DFT results

G-phase Mn$_6$Ni$_{16}$Si$_7$
functional: r²SCAN
plasma frequency: 1.87 eV
rms Fermi velocity: 1.66 ×10⁵ m/s
resistivity times mean free path: 25.8 ×10⁻¹⁶ Ω m²

CrFeRb$_2$Se$_4$ in Fddd
functional: r2SCAN+rVV10
nearest neighbours (Cr–Se): 2.33 Å
nearest neighbours (Fe–Se): 2.38 Å
nearest neighbours (Rb–Se): 3.54 Å

Cl$_2$O$_3$Si$_2$ in R$\bar{3}$
functional: r2SCAN + SOC
valence spin splitting: 0.00 meV
valence spin splitting coefficient α: 0.00 eV Å
conduction spin splitting: 0.00 meV
conduction spin splitting coefficient α: 0.00 eV Å

CuGaPd in C2/m
functional: r²SCAN
states at the Fermi level: 0.32 per eV per atom

La$_3$MgZn$_2$ in P4/mmm
functional: r²SCAN
colour CIELAB (L*): 82
colour CIELAB (a*): 0.00
colour CIELAB (b*): -1
colour CIELAB (C*): 1

YMg6Ag2 in P4/mmm
functional: r²SCAN
mean Bader basin volume (Y): 19.2 Å³
mean Bader basin volume (Mg): 16.5 Å³
mean Bader basin volume (Ag): 41.4 Å³

In$_4$Rh$_5$Y in P4/mmm
functional: r²SCAN
interband ε2 (0.5 eV): 43
interband ε2 (0.75 eV): 36
interband ε2 (1 eV): 31
interband ε2 (1.25 eV): 22
interband ε2 (1.5 eV): 18
interband ε2 (2 eV): 16

AgPd in I4$_1$/amd
functional: r²SCAN
mean Bader charge (Pd): -0.12 e
mean Bader charge (Ag): 0.12 e